DFT results

* Sr<sub>8</sub>RuIrO<sub>12</sub> [R-3, rhombohedral]: DFT-PBEsol magnetic moment 0.14 μ_B/atom
* vanadium ditelluride [Pnnm, orthorhombic], on the lattice of MnTe2: hybrid DFT (HSE06) magnetic moment 0.00 μ_B/atom
* MnRh2Pt6 [C2/m]: BLYP (remark: not the ground state) magnetic moment 0.42 μ_B/atom
* Mn<sub>2</sub>Cu<sub>9</sub>Sb [P4/mmm, tetragonal]: DFT (LDA) magnetic moment 0.67 μ_B/atom
* TiNbAu<sub>8</sub>Ag<sub>2</sub> [P4/mmm, tetragonal]: DFT (r2SCAN) magnetic moment 0.09 μ_B/atom
* CaCoSb2 [P4/nmm], at 6 GPa: OFR2 magnetic moment 0.14 μ_B/atom
* MnAu<sub>2</sub>Ag<sub>6</sub> [P-1, triclinic], +1% uniaxial strain along [100]: hybrid DFT (HSE06) magnetic moment 0.51 μ_B/atom
* TaCo<sub>5</sub> [C2/m, monoclinic]: DFT (r2SCAN) magnetic moment 1.12 μ_B/atom
* iron(II) oxide [P6<sub>3</sub>/mmc, hexagonal], spins up-up-down: DFT (LDA) magnetic moment 0.62 μ_B/atom
* BaSr<sub>2</sub>FeO<sub>5</sub> [Immm, orthorhombic], spins ferromagnetic: hybrid DFT (HSE06) (remark: doubtful: the k-mesh, or the interpolation on it, may be too coarse) magnetic moment 0.27 μ_B/atom
* TiCu3 [Pm-3m]: r2SCAN+rVV10 magnetic moment 0.43 μ_B/atom
* Ba<sub>3</sub>Ni<sub>2</sub>O<sub>6</sub> [I4/mmm, tetragonal]: DFT (LDA) magnetic moment 0.13 μ_B/atom